Computed values

| formula | symmetry | theory | result |
|---|---|---|---|
| orpiment (As2S3) | - | r2SCAN+D3(BJ) | mean distance from As to its 3 nearest neighbours 2.277 Å |
| Cs4Zn4As3P | Imm2 | HSE | mean distance from As to its 3 nearest neighbours 2.465 Å |
| Li2BaCaSbAs | #12 | HSE | mean distance from As to its 3 nearest neighbours 2.671 Å; mean distance from Sb to its 3 nearest neighbours 2.785 Å |
| Bi2As3P3S12 | #6 | r2SCAN+D3(BJ) | mean distance from As to its 3 nearest neighbours 2.376 Å; mean distance from P to its 3 nearest neighbours 2.253 Å |
| Ca4Au4As3P | #8 | GGA-PBEsol | mean distance from As to its 3 nearest neighbours 2.535 Å; mean distance from P to its 3 nearest neighbours 2.453 Å |
| BiAs2PS6 | #6 | r2SCAN+D3(BJ) | mean distance from As to its 3 nearest neighbours 2.388 Å; mean distance from P to its 3 nearest neighbours 2.251 Å |
| Na4Be4AsP3 | Imm2 | r²SCAN | mean distance from As to its 3 nearest neighbours 2.176 Å |